Simulation summary

reaction Ir(CH2CHCHCH2)Cp(g) + 9 NH3(g) → Ir(s) + 9 HCN(g) + 29/2 H2(g); optB88-vdW//rev-vdW-DF2 (remark: this method missed its lab check, putting depositions too far uphill); electronic contribution to the reaction energy 16.47 eV; Gibbs free energy of reaction at 200 °C and 1 bar partial pressure of each gas 4.52 eV; Gibbs free energy of reaction at 300 °C and 1 bar partial pressure of each gas 2.72 eV; Gibbs free energy of reaction at 400 °C and 1 bar partial pressure of each gas 0.88 eV
amorphous InGaZnO_x (In/Ga/Zn molar ratio 1/3/2), Zn atom (neighbours O at 1.97, 1.97, 2.01 and 2.04 Å; nearest metal Zn at 3.02 Å; 2.65 Å from the defect) at an O vacancy (charge +2; the missing O was bonded to 1 In, 1 Ga and 1 Zn; nearest metals In at 2.2 Å, Ga at 2.5 Å, Zn at 2.7 Å, Zn at 3.0 Å and Ga at 3.8 Å); r²SCAN (remark: such values missed their lab check; a learned potential made the glass; includes a lasting rearrangement of the glass; the sign means little, as η is near 1); nuclear quadrupole coupling constant C_Q of ⁶⁷Zn -8.3 MHz; EFG asymmetry parameter η 0.91
baddeleyite (O2Zr), interstitial carbon atom (C_i), charge state -1, total spin 1/2, approximate point group C1; r2SCAN on HSE06 geometries (remark: this charge is never the stable one); summed spin population Σρ(C) 0.56 electrons; summed spin population Σρ(O) 0.30 electrons; summed spin population Σρ(Zr) 0.14 electrons
SrTiO3 in its perovskite form, (001) film clamped to the lattice of BaSnO3, space group Ima2, pseudocubic axes a ≤ b; LDA (remark: not checked against measurements); lattice parameter a 4.085 Å; lattice parameter b 4.085 Å; length of lattice vector c 3.692 Å; V/f.u. 61.60 Å^3; average inter-octahedral bond angle at the shared anions 162.6 °
CH3CH2CH2CH on Co(0001); optB88-vdW//rev-vdW-DF2 (remark: the same calculation in rev-vdW-DF2 missed its lab check); formation energy with CH4(g) and H2(g) as reference states 2.49 eV
free-standing HfO2 slab (parent phase: polar orthorhombic Pca21, orientation: (001), cation layers: 6), polar axis c, with 2 × (O added as a peroxide) on each face per 26 Å² cell, faces named by its polarization as cut; HSE06 on r2SCAN+rVV10 geometries (remark: not checked against measurements; the film left that phase as it relaxed, and what it became depends on the search; the k-mesh can miss a band edge); ionisation energy E_I on the P+ side 8.59 eV; ionization energy of the negative polar surface 8.59 eV; electron affinity of the positive polar surface 3.91 eV; P− surface electron affinity 3.90 eV; calculated E_gap (counting any surface states) 4.69 eV
amorphous InGaZnO_x (In/Ga/Zn molar ratio 1/1/2), O atom (bonded to 1 In, 1 Ga and 1 Zn; to 2 In, 1 Ga and 1 Zn without the defect; 2.63 Å from the defect) at an O vacancy holding one H (charge -1; as H on metal; the missing O was bonded to 1 In, 1 Ga and 2 Zn; nearest metals In at 1.7 Å, In at 2.1 Å, Zn at 2.2 Å, Ga at 2.7 Å and Zn at 3.2 Å); r²SCAN (remark: such values missed their lab check; a learned potential made the glass; metals trap two of the electrons, and in HSE06 such forms are almost never as stable as charge +1; includes a lasting rearrangement of the glass; the sign means little, as η is near 1); ¹⁷O NMR quadrupolar coupling parameter C_Q 3.44 MHz; EFG asymmetry parameter η 0.91
beta-Si3N4 (P63/m), Bi on Si's site, net spin 0 μB at charge -1 and 1 μB at charge -2; HISS (remark: it has rearranged away from the named sites; this method missed its lab check); ε(-/2-) − E_v 5.47 eV; E_c − ε(-/2-) 1.15 eV
the gas-phase dissociative electron attachment e⁻ + Ru(C6H6)(cod) → Ru(cod)⁻ + C6H6, cod: 1,5-cyclooctadiene; PBE0-D3(BJ)//ωB97X-D3(BJ) (remark: not checked against measurements); thermodynamic energy threshold E_thr at 0 K 2.25 eV
gas-phase reaction SiMe(NMe2)3 → SiHMe(NMe2)2 + MeN=CH2; PBE0-D3(BJ) (remark: not checked against measurements); ΔH^‡(298 K), single step 323.0 kJ/mol; ΔS^‡ for one step at 298 K, 1 bar -12 J/(mol K)
Mo(210) surface (Im-3m, No. 229), off-cut from (110), not reconstructed; LDA on rescaled PBEsol geometries (remark: not checked against measurements); surface energy γ 3.58 J m-2 [lab value: Mo (Im-3m): mean surface energy 1.96 J/m² (at melting point)]
SiO2 (amorphous, surface OH: 4.1 nm⁻²), band of the symmetric C-H stretch of CH3 bonded to O (2 modes per cell) at the reacting site after the step O-H* + SiPh(OMe)3 → O-SiPh(OMe)2* + MeOH, in-plane cell area of 1.5 nm²; PBEsol (remark: not checked against measurements; one small patch, and a learned potential made the glass; the product may have lower forms; rough, from few k-points); sum of the two in-plane components of the infrared intensity per cell 67 km/mol
O ingress at the Al-terminated (100) face of RuAl, starting at the energetically preferred surface site and ending at the preferred site in the first 2.15 Å below the surface, 1.4 O atoms/nm²; r2SCAN+rVV10 on rescaled rev-vdW-DF2 geometries (remark: not checked against measurements); overall barrier height excluding zero-point energy 4.26 eV
clean (110) surface of tungsten, N atom (bonded to 4 W of the surface) of reacted NO (split into N (on W) and O (on W)), surface concentration Γ = 0.88 nm⁻²; PBEsol ΔSCF on r2SCAN+rVV10 geometries (remark: not checked against measurements; other products may be lower); N 1s CLS relative to N coordinated to 3 H in an isolated NH3 molecule, with the pre-adsorption surface work function added -3.65 eV
gaseous TiClBr, name: bromochlorotitanium; ωB97X-D3(BJ); ZPE 0.047 eV
the aqueous cleavage of the Si-N bond of Si(NH2)2F-NHSiH3 (a cluster model of silicon nitride) by water, 1 further explicit water, in pure water, associative path; r2SCAN-D4/SMD//B3LYP-D4 (remark: this method missed its lab check; the change with temperature is unreliable; ωB97M-V's Si-N barriers are far below those from measured etch rates); log10 of the Eyring rate constant per bond (s⁻¹) in pure water at 80 °C 3.3; log10 of the Eyring rate constant per bond (s⁻¹) in pure water at 160 °C 3.5
Pca2₁ Hf0.5Zr0.5O2 with 12.5% Te on the cation sites, zero stress, single Hf14Zr14Te4O64 SQS, single domain, axis 1 ∥ long axis, axis 3 ∥ P (fluorite reference); PBEsol (remark: not checked against measurements); stiffness tensor element c11 344 GPa; stiffness tensor element c22 343 GPa; stiffness tensor element c33 343 GPa; stiffness tensor element c23 122 GPa; stiffness tensor element c13 113 GPa; stiffness tensor element c12 147 GPa
AlN, calcium-for-aluminum substitution (Ca_Al), N↑ − N↓ equivalent to 2 μB at q = +1 and 1 μB at q = 0; r²SCAN; mass-weighted displacement ΔQ between charge states +1 and 0 1.15 amu^½ Å; largest single-atom relaxation between charge states +1 and 0 0.11 Å
the reaction Ru(acac)2(CO)2* + O* → Ru(CH3C(O)CHC(CH2)O)(acac)(CO)2* + OH* on Ru(10-15), acac: acetylacetonate; r2SCAN+rVV10//rev-vdW-DF2 (remark: this method puts whole depositions too far uphill); reaction energy relative to isolated adsorbed species, without coadsorbate interactions -1.92 eV
K + Ge system (two neutral atoms in free space), zero of energy at infinitely separated atoms, lowest electronic state obtained; scalar-relativistic PBE0 (remark: not checked against measurements); potential energy of interaction with the atoms 0.2 Å apart 11233.4 eV; potential energy of interaction with the atoms 0.25 Å apart 6861.2 eV; potential energy of interaction with the atoms 0.3 Å apart 4434.5 eV; potential energy of interaction with the atoms 0.35 Å apart 3025.6 eV; potential energy of interaction with the atoms 0.4 Å apart 2164.4 eV; potential energy of interaction with the atoms 0.45 Å apart 1590.8 eV
rhombohedral BaO3Ti, interstitial chromium atom (Cr_i); r²SCAN; closest chromium–oxygen distance, charge state +6 1.62 Å; closest chromium–oxygen distance, charge state +5 1.60 Å; closest chromium–oxygen distance, charge state +4 1.80 Å; closest chromium–oxygen distance, charge state +2 1.94 Å
wurtzite CoO(0001) with 5.7 bridging OH per nm² (a model of native cobalt oxide), reaction [C5H7O2]* + Ru(EtCp)2 → EtCp* + [C5H7O2]Ru(EtCp)* (Ru(EtCp)2 = bis(ethylcyclopentadienyl)ruthenium) at a full inhibitor layer of acetylacetone (enol) (bound by Hacac + OH* → C5H7O2* + H2O; 2.8 per nm²), A = 1.40 nm² per cell; r2SCAN+rVV10 (remark: not checked against measurements; a structure isn't fully relaxed; from a constrained structure, not a true saddle); ΔE‡ relative to the separated reactants 5.82 eV; transition-state energy relative to the adsorbed state 6.63 eV
H2S on the bare RuO2(110) surface, not dissociated, surface concentration 0.85E14 cm-2; vdW-DF2 (remark: the same calculation in r2SCAN+rVV10 missed its lab check; at best metastable, as a reacted form is lower in r2SCAN+rVV10); E_ads (negative for stable adsorption) -1.11 eV
(110) face of bare tantalum, ordered monolayer of the phosphonic acid C8H19O3P (R-PO(OH)2 → RPO3H* + ½ H2, R = octyl), 3.72 molecules per square nanometre, with 2 in the computational cell; BEEF-vdW on rev-vdW-DF2 geometries (remark: this kind of calculation missed its lab check; such changes were mostly too negative); change in work function after coating (Δφ) -2.43 eV
gas-phase reaction AlMe2(OiPr) → AlMe2 + OiPr; r2SCAN-D4//PBE0-D3(BJ) (remark: not checked against measurements); bond dissociation energy at 298 K (as an enthalpy) 466.0 kJ/mol
gas-phase dissociation AlMe3(PH3)⁻ → AlMe2(PH3)⁻ + CH3; ωB97M-V//ωB97X-D3(BJ) (remark: not checked against measurements; the ion is at best metastable; a dipole-bound anion wouldn't show in this basis); dissociation energy D_0 2.77 eV
amorphous InGaZnO_x (In/Ga/Zn molar ratio 5/1/6), O atom (bonded to 1 In and 3 Zn at 1.95 to 2.13 Å), quenched sample no. 1, free of defects; r2SCAN with semicore states (remark: such values missed their lab check; a learned potential made the glass); ¹⁷O NMR quadrupolar coupling parameter C_Q -3.01 MHz
gaseous CF3CH2OH, name: 2,2,2-trifluoroethanol; ωB97M-V//ωB97X-D3(BJ) (remark: not checked against measurements; spin-contaminated; the ion is at best metastable); E(neutral) − E(anion) at the optimised anion geometry (weakly bound fragments) 4.52 eV
clean Cu(100) surface after uptake of 7.9 H atoms/nm², surface area of 1.01 nm² per cell; r2SCAN+rVV10 (remark: a rebuilt layer, which a real surface needn't reach; from a provisional projection); mean ICOHP of the intact Cu–Cu back bonds before modification, for surface Cu bonded to 2 H of the added atoms -0.93 eV; final-state average ICOHP of the unbroken back bonds to Cu of surface Cu atoms having 2 added H neighbours -0.73 eV
In4LaNi (Cmcm, No. 63), crystal structure from r2SCAN, cell edges a, c, b in order of increasing length; PBEsol + Boltzmann transport with a constant relaxation time (remark: the same calculation in r2SCAN missed its lab check on Hall coefficients for a constant mean free path; a component's sign depends on the scattering that is assumed); weak-field ordinary Hall coefficient at 295 K with the magnetic field along the a axis 1.34 ×10⁻¹⁰ m³/C; ordinary Hall coefficient for B ∥ b and ω_cτ ≪ 1 at 295 K (R_H < 0 for electrons) 2.28 ×10⁻¹⁰ m³/C; ordinary weak-field Hall coefficient at 295 K with the field along the c axis (negative for electron-like carriers) 1.95 ×10⁻¹⁰ m³/C; ordinary R_H at 295 K (low-field limit, directional average, negative if electron-like) 1.86 ×10⁻¹⁰ m³/C
TiSi2 (Fddd), free-standing 1.24 nm thick (111) film, with a the shortest axis and c the longest, 20 atomic layers, both faces Si-terminated and cut 0.28 Å above the next Si layer, 300 K, current along [1-10], by projection on atomic spheres; r²SCAN (remark: partly reconstructed from the ideal cut); G_layer/G_total (ballistic, layer 1 from the top, Si) 2.4 %; G_layer/G_total (ballistic, layer 2 from the top, Si) 3.0 %; G_layer/G_total (ballistic, layer 3 from the top, Si) 2.2 %; G_layer/G_total (ballistic, layer 4 from the top, Ti) 13.7 %; G_layer/G_total (ballistic, layer 5 from the top, Ti) 13.2 %; G_layer/G_total (ballistic, layer 6 from the top, Si) 1.2 %
HfBr4 on an a-Al2O3 surface with an OH density of 7.2 nm⁻², not dissociated, surface concentration 0.90E14 cm-2; rev-vdW-DF2//r2SCAN+rVV10 (remark: not checked against measurements; one small patch, and a learned potential made the glass; the surface is metastable, as it has a lower form; a bond of the surface opens); E_ads (negative for stable adsorption) -2.01 eV